Simulation summary

Sb on the Se site in tetragonal Cu<sub>2</sub>PdGeSe<sub>4</sub> (space group I-42m, tetragonal) (1 in 16) was studied in r2SCAN+SOC (remark: doubtful: it includes the strain energy of another functional's geometry), where its substitution energy equals 0.56 eV.
Within GGA-PBEsol, P substituting for C (next to 3 Hf and 3 Ti) in HfWTi2C4 (space group R-3m) (1 in 16) is found to have a substitution energy of 0.96 eV.
Within r²SCAN, Si substituting for Ga in Sc2Cu3Ga (space group R-3m) (1 in 4) is found to have a substitution energy of -0.34 eV.
Sb on the Ti site in orthorhombic ScAgTiS<sub>4</sub> (space group Imma, orthorhombic) (1 in 4) was studied in MACE-MPA-0 (machine-learned potential), where its substitution energy equals 3.15 eV.
Within LDA, Cd on the Zn site (next to 2 Ni and 7 Zn) in orthorhombic NiZn<sub>6</sub> (space group Cmcm, orthorhombic) (1 in 24) (remark: doubtful: it includes the strain energy of another functional's geometry) is found to have a substitution energy of 0.24 eV.
Within SevenNet-l3i5+D3(BJ) (machine-learned potential), Cl on the O site in trigonal SrRu<sub>2</sub>O<sub>6</sub> (space group P-31m, trigonal) (1 in 18) (remark: doubtful: the cells may differ in a second way, such as a distortion that only some of them made, so their differences needn't come from the stated change) is found to have a substitution energy of 0.80 eV.
Within PET-OMat-S (machine-learned potential), C on the N site in cubic RhCo<sub>3</sub>N (space group Pm-3m, cubic) (1 in 8) is found to have a substitution energy of 0.80 eV.
Within GGA-PBEsol, Se on the Te site (site 1 of 5) in orthorhombic Pb<sub>7</sub>HgTe<sub>8</sub> (space group Pmmm, orthorhombic) (1 in 16) is found to have a substitution energy of -0.26 eV.
Within PET-OMat-S (machine-learned potential), vanadium on the Ti site in monoclinic HfTiSe<sub>3</sub>Te (space group P2<sub>1</sub>/m, monoclinic) (1 in 4) (remark: doubtful: it includes the strain energy of another functional's geometry) is found to have a substitution energy of 1.54 eV.
In substituting for Sn in NbSnS2Se2 (space group P-3m1) (1 in 4) was studied in r2SCAN-L (remark: doubtful: it includes the strain energy of another functional's geometry), where its substitution energy equals -0.04 eV.
As substituting for Cu in La2Cu2O5 (space group Pbam) (1 in 8) was studied in LDA (remark: doubtful: it includes the strain energy of another functional's geometry), where its substitution energy equals -0.55 eV.
Cd on the Cu site in trigonal PtNiCuAl<sub>3</sub> (space group P3m1, trigonal) (1 in 6) was studied in r²SCAN, where its substitution energy equals 1.77 eV.
Ge substituting for Al in AuAl (space group P-6m2) (1 in 12) was studied in r2SCAN+SOC, where its substitution energy equals 1.13 eV.
Sc on the Mo site in orthorhombic ZrMo<sub>2</sub>VS<sub>8</sub> (space group Imm2, orthorhombic) (1 in 4) was studied in r²SCAN (remark: doubtful: it includes the strain energy of another functional's geometry), where its substitution energy equals -0.27 eV.
Within r²SCAN, Al on the Si site (4-fold site) in tetragonal Ba<sub>2</sub>MgAu<sub>4</sub>Si<sub>3</sub> (space group P-4m2, tetragonal) (1 in 12) is found to have a substitution energy of -0.40 eV.
Within AM05, Sb on the Se site in rhombohedral Ag<sub>3</sub>TeSe<sub>3</sub>Br (space group R3m, rhombohedral) (1 in 12) (remark: doubtful: it includes the strain energy of another functional's geometry) is found to have a substitution energy of 0.89 eV.